Calculated properties

At the PBEsol ΔSCF on r²SCAN+rVV10 geometries level, a surface Hf atom (bonded to 6 O, and to N of the adsorbate; 3.0 Å below the adsorbate-free surface's top heavy atom) beside the adsorbed product of the step O-H* + ZrCp(NMe2)3 → O-Zr(C5H5)(NMe2)2* + HNMe2 on amorphous HfO2 with 6.7 OH per nm² (coverage 0.84 per nm²) (remark: its lab check passed, but had no case like this; one small patch, and a learned potential made the glass; its calibration, in a metal, may not carry over; the product may have lower forms; less sure for a transition metal in a compound) shows a Hf 4f7/2 core-level binding energy (CLBE, from the surface's pre-adsorption vacuum level, aligned to one measured peak) of 20.53 eV.